DFT results

compound; symmetry; functional; remark; result
RaMn2O(PO4)2; C2; r2SCAN+U; without scattering by spins; "lattice thermal conductivity along the a axis at 300 K from the Boltzmann transport equation with r2SCAN+U 4.25 W/m-K; b-axis lattice thermal conductivity κl at T = 300 K from Boltzmann transport theory at the r²SCAN+U level 2.66 W/m-K; r²SCAN+U Boltzmann transport lattice thermal conductivity κ_lat along [001] at 300 K 1.33 W/m-K; r2SCAN+U Boltzmann-transport lattice thermal conductivity κl along the highest-κ direction at 300 K 4.27 W/m-K; κl,avg (300 K, isotopically pure, BTE, r²SCAN+U) 2.73 W/m-K"
(120) Li5AsSe4Br2 surface; Amm2; r2SCAN+rVV10; perhaps lowered by a distortion; specific surface energy 0.34 J/m2